{"formula": "SrHgP2S6", "sg": "P312", "case": "(11-20) slab, atoms: as cut", "xc": "HSE06, with the vacuum from r2SCAN+rVV10", "ionisation energy by HSE06 [eV]": 6.87, "electron affinity by HSE06 [eV]": 4.44}
{"formula": "PbNbS2", "sg": "P-3m1", "case": "(0001) slab", "xc": "r2SCAN", "surface energy [J/m²]": 0.07}
{"formula": "Tl2Ca3O6", "sg": "C2", "xc": "r2SCAN", "energy of formation [eV per atom]": -2.08}
{"formula": "OsGa2", "sg": "Fddd", "xc": "r2SCAN+rVV10", "volume [Å³ per atom]": 14.0}
{"formula": "three-coordinated O vacancy next to the Ti dopant in HfO2 (Δμ(O) = −4 eV)", "xc": "VASP (PBEsol, Makov-Payne)", "depth of the first electron [eV]": 1.45, "relaxation energy of the first electron [eV]": 0.955, "optical depth of the first electron [eV]": 2.40, "correlation energy U [eV]": 0.344, "binding energy [eV]": 0.485}
{"formula": "CsIr2PS", "sg": "I4mm", "xc": "PBE", "density [g/cm³]": 8.57, "energy above competing phases [meV/atom]": 223, "cohesive energy [eV/atom]": 4.81, "states at Fermi level [per eV per atom]": 0.57}
{"formula": "TlAl(SO4)2", "sg": "P-3", "xc": "r2SCAN", "electronic permittivity": 2.70, "lowest optical vibration at Γ [cm⁻¹]": 44, "highest vibration at Γ, with the longitudinal shift [cm⁻¹]": 1276}
{"formula": "Ca2GaTaO6", "sg": "P21/c", "xc": "r2SCAN", "bulk modulus [GPa]": 185}
{"formula": "Ca2Sb", "sg": "I4/mmm", "case": "(001) slab", "xc": "PBE", "work function [eV]": 2.65}
{"formula": "WMoO6", "sg": "P2_1/m", "case": "spin-unpolarized", "xc": "r2SCAN+rVV10", "energy of formation [eV per atom]": -2.13}
{"formula": "hR24-WB3", "xc": "r2SCAN", "net moment [μB per atom]": 0.00}
{"formula": "B4O5S", "sg": "P2_1/m", "xc": "r2SCAN+rVV10", "energy of formation [eV per atom]": -2.19}
{"formula": "LuTaO4", "sg": "I4_1/a", "xc": "HSE06", "calculated least direct gap [eV]": 6.14}
{"formula": "Hg3UCl12", "sg": "P-31m", "xc": "HSE06+D3", "volume [Å³ per atom]": 27.8}
{"formula": "KBa2Br5", "sg": "P2_1/c", "xc": "r2SCAN+U ΔSCF, scaled to measurement", "estimated energy of Eu²⁺'s lowest 4f-5d absorption [eV]": 3.09}
{"formula": "sulvanite-type Cu3TaTe4", "xc": "HSE06", "calculated band gap [eV]": 1.79}
{"formula": "Si: the Si(001) surface with 2 B, 1 P and 2 H added, and 2 Si removed, structure c72a90", "xc": "Our DFT code (PBEsol)", "energy from the start [eV]": -2.25}
{"formula": "cubic-phase GaN containing 10^15 magnesium atoms/cm³ and 10^19 indium atoms/cm³, grown in 10^0 bar of hydrogen at 1020 °C (anion share 1) and subsequently heat-treated at 1020 °C", "xc": "VASP (PBEsol with hybrid band edges)", "remark": "hydrogen from H2 or its compound with the anion, whichever gives it the lower chemical potential", "acceptor level [eV]": 0.127}
{"formula": "BaPt", "sg": "Fm-3m", "case": "(100) slab", "xc": "PBE", "surface energy [J/m²]": 0.31}
{"formula": "BOCl", "sg": "Pca2_1", "xc": "r2SCAN+D4", "density [g/cm³]": 2.73, "energy above competing phases [meV/atom]": 91}
{"formula": "TiV2B6", "sg": "P6/mmm", "xc": "r2SCAN", "energy of formation [eV per atom]": -0.88}
{"formula": "Ni3Ag2Ge", "sg": "P-1", "case": "no spin", "xc": "r2SCAN+rVV10", "calculated band gap [eV]": 0.00}
{"formula": "cubic LaCoO3", "case": "element: O, temperature: 1200, vacancies: 2", "xc": "PET-MAD corrected by r2SCAN+U, by classical dynamics", "remark": "an upper limit", "log10 of O's tracer diffusion coefficient (or its upper limit) at 1200 K with 2% of its sites empty, in dynamics under a potential corrected by DFT [cm²/s]": -8.43, "log ionic conductivity of O (or its upper limit) at 1200 K with 2% of its sites empty [log₁₀ of S/cm]": -2.92}
{"formula": "Re47Pt", "sg": "P-62m", "xc": "r2SCAN", "net moment [μB per atom]": 0.00}
{"formula": "KIr2Si2", "sg": "I4/mmm", "xc": "r2SCAN", "volume [Å³ per atom]": 18.5}
{"formula": "Cs4ICl3", "sg": "Im-3m", "xc": "an optimally tuned hybrid with spin-orbit coupling", "calculated band gap [eV]": 7.26}
{"formula": "Rb5TeCl3", "sg": "Cmcm", "xc": "r2SCAN+rVV10", "volume [Å³ per atom]": 38.7}
{"formula": "PbThF8", "sg": "P2_12_12", "xc": "r2SCAN+rVV10", "energy of formation [eV per atom]": -3.27}
{"formula": "Hf2Ga3Bi", "sg": "Cmcm", "case": "(010) slab", "xc": "r2SCAN", "work function [eV]": 4.20}
{"formula": "Ge with 10% Si, doped with 10^20.47 cm⁻³ Ga, grown at 500 °C", "xc": "Our DFT code (r2SCAN)", "log10 of the holes per cm³": 20.47, "log10 of the solubility per cm³": 20.63}
{"formula": "pyrochlore La2Ce2O7", "xc": "r2SCAN", "energy of formation [eV per atom]": -3.69}
{"formula": "Cs3TlV2O6F2", "sg": "P2_1/m", "xc": "HSE06", "calculated band gap [eV]": 4.99}